Simulation summary

| crystal | symmetry | system | functional | lowest optical phonon at the zone centre (negative if imaginary) [cm⁻¹] |
|---|---|---|---|---|
| rock-salt SSc | No. 225 | under biaxial strain of +0.75% in the (110) plane | DFT (r2SCAN) | 299.9 |
| InGaAlP3 (indium gallium aluminum phosphide) | No. 156 | shear strain of +4.5% between the [0001] and [11-20] directions | DFT (PBE) | 58.79 |
| GeTeZr | No. 129 | uniaxial [001] strain of +2.4% | DFT-LDA | 94.56 |
| ScInGaN3 (scandium indium gallium nitride) | No. 156 | - | PET-MAD-S 1.6 (machine-learned potential) | 92.10 |